Simulation summary

1. Na4SrCS in P-6m2: r²SCAN+rVV10 DOS near EF (about ±0.2 eV) 0.195 states/eV per atom
2. PbTi2ZrO6 in Fm-3m, at 8 GPa: SCAN (remark: doubtful: the run may have ended in a false, metastable or unconverged electronic or spin state) DOS near EF (about ±0.2 eV) 0.601 states/eV per atom, largest single-site spin moment (m_max) 0.000 μ_B
3. BeLi2SiTe4 in P1, #1, biaxially strained by +4.5% in the (001) plane: PBEsol+D3 me* 0.43 m0
4. SnNi2Ba2 in C2/c, #15: HSE06 hybrid DFT DOS near EF (about ±0.2 eV) 0.599 states/eV per atom
5. TaAu3 in Fm-3m: DFT (PBEsol) enthalpy of formation 0.00 eV atom⁻¹
6. Pt6MnLi5 in Immm, #71, FM ordering: HSE06 hybrid DFT magnetic moment 0.38 μB per atom
7. SnSi4 in I41/amd, #141: HSE06 hybrid DFT V/N 22.7 Å³ per atom
8. Li3Bi in P63/mmc: HSE06 hybrid DFT computed band gap 0.83 eV [experimental value: Li3Bi (Fm-3m): band gap = 0.7 eV (thermal gap)]
9. Ir8Si in I4/mmm, on the lattice of Ni8Si: r2SCAN meta-GGA computed band gap 0.00 eV
10. SnAg2BaSe3Te in P1, #1: SevenNet-0 (machine-learned potential) B0 22 GPa
11. CuAl3P2Se2 in P-4m2: HSE06 hybrid DFT computed band gap 1.93 eV
12. La2Pt in Pnma: PET-MAD-S 1.6 (machine-learned potential) V/N 28.3 Å³ per atom
13. VTaO5 in Pmc21, #26: DFT (PBEsol) maximum first-shell bond length around tantalum 2.027 Å
14. tantalum disulphide (TaS2) in R-3m, #166, [11-20] axis strained uniaxially by -3%: r²SCAN+D3(BJ) DOS near EF (about ±0.2 eV) 0.468 states/eV per atom, mean Fermi velocity ⟨vF⟩ 5.649 10⁵ m/s, E_strain 9.551 meV/atom, applied uniaxial stress (σ > 0 for tension) -5.267 GPa
15. Mg3AuAg2 in P4/mmm: SevenNet-0 (machine-learned potential) enthalpy of formation -0.37 eV atom⁻¹
16. HgMgS2 in Cm, #8: PET-OMat-S (machine-learned potential) (remark: without LO-TO splitting) highest optical phonon frequency at Γ 335 cm⁻¹
17. PtTbP in F-43m, #216: BEEF-vdW largest single-site spin moment (m_max) 5.752 μ_B
18. MnGeTe3 in R-3, #148, NM calculation: rev-vdW-DF2 a 6.948 Å, c-axis lattice parameter 17.69 Å, ρ 6.875 g/cc, mean distance to the closest neighbouring atom 2.577 Å
19. Sn4CuAg4Au in Pm, #6, biaxially strained by +2% in the (001) plane, cell otherwise fixed: r2SCAN meta-GGA computed band gap 0.00 eV
20. Pt5S2Se4Te4 in P3m1: rev-vdW-DF2 DOS near EF (about ±0.4 eV) 0.354 states/eV per atom
21. Sn4CuAuPd2 in P-3m1, #164: HSE06 hybrid DFT enthalpy of formation -0.37 eV atom⁻¹
22. As2SO2 in C2, #5, biaxially strained by +4.5% in the (001) plane, cell otherwise fixed: HSE06+D3 mean distance to the closest neighbouring atom 1.894 Å, shortest center-to-vertex distance in the O coordination polyhedron 1.796 Å, maximum first-shell bond length around oxygen 1.807 Å
23. C20H16Br4FeS8Se8 in P-1, #2, biaxially strained by -0.8% in the (010) plane: r²SCAN+D3(BJ) DOS near EF (about ±0.4 eV) 0.110 states/eV per atom, spin polarization around the Fermi energy -38.05 %, largest single-site spin moment (m_max) 3.802 μ_B, E_strain 0.150 meV/atom, average of the two in-plane principal stresses (tension taken as positive) -0.183 GPa
24. Tl2AsBi in I-42d, #122, biaxially strained by -2.4% in the (110) plane: r2SCAN meta-GGA lattice strain Δd/d0 of the (110) planes 2.270 %